Compound & Symmetry & System & Theory & Remark & Result \\
\hline
cubic indium monophosphide & F$\bar{4}$3m, No. 216 & Na in an interstitial position & r2SCAN+rVV10 & - & Bader charge on Na for defect charge state q = +1 0.79 e \\
single Ag-for-Ta substitution 4.0 Å under the terminating Al plane of Al$_{3}$Ta(110) & - & - & r2SCAN+rVV10 on rescaled rev-vdW-DF2 geometries & the same calculation in rev-vdW-DF2 missed its lab check on pure metals & substitutional formation energy E$_{form}$ (Ag supplied by solid silver, Ta removed to solid tantalum) 2.03 eV \\